First-principles data

* α-quartz SiO2 (P3221), +3% uniaxial strain along [0001], other dimensions held: GLLB-SC mean electron effective mass 0.55 electron masses [experiment: SiO2 (amorphous): electron mass 0.5 m_e (film, tunnelling effective mass, thermally grown thin oxide, Fowler-Nordheim tunnelling)]
* AlGa (Pnma, no. 62): r²SCAN density 4.513 g/cm³, mean distance to the nearest neighbour 2.619 Å, lattice constant a 5.566 Å, lattice constant b 3.866 Å, lattice constant c 6.613 Å, mean distance from the Al site to its 10 nearest neighbours 2.825 Å